{"formula": "V9Cu", "sg": "Cmmm", "xc": "r2SCAN", "elastic stiffness C44 [GPa]": 51.7, "elastic stiffness C55 [GPa]": 52.9, "elastic stiffness C66 [GPa]": 1.4}